HSE06 predicts that Cs2OsS4 [P21/m] has a maximum absolute local magnetic moment on Os (atomic-sphere integration) of 0.78 Bohr magnetons and a maximum absolute local magnetic moment on S (atomic-sphere integration) of 0.12 Bohr magnetons.
r2SCAN predicts that Nb2NiLaN4 [Cmcm, #63] has a bare Drude plasma energy of 2.14 eV, a smallest eigenvalue of the unscreened plasma frequency tensor of 0.52 eV, a lowest plasmon energy ħω_pl of 14.09 eV, a threshold photon energy ħω_ib for interband absorption of 0.53 eV, an absorptance averaged over the solar spectrum in the opaque limit of 53 % and a visible light transmittance of a 10 nm film of 25 %.
r2SCAN gives LaZn2Sn2 [I4/mmm] a plasma frequency of 5.48 eV, a root-mean-square Fermi velocity of 10.7 ×10⁵ m/s, a resistivity–mean free path product (ρλ) of 18.0 ×10⁻¹⁶ Ω m², a plasma frequency along the direction where it is lowest of 1.78 eV, a maximum plasma frequency of 6.59 eV and a best-axis ρλ of 12.5 ×10⁻¹⁶ Ω m².
r²SCAN shifted to the HSE06 gap predicts that WK2O2F4 [C2/m, #12] has a principal index of refraction at λ = 589 nm with vibration direction 31° from c of 1.58, a n_b(589 nm) of 1.59 and a RI at 589 nm (vibration direction 32° from a) of 1.97.